DFT results

With r2SCAN with HSE06 band edges, we obtain for a Li atom occupying a Sr lattice site (LiSr) in Sr(NO3)2 (strontium nitrate) [Pa-3] (in equilibrium with the phases into which the crystal would decompose) (remark: further charges may be stable) an E_form (EF at midgap) of 2.45 eV.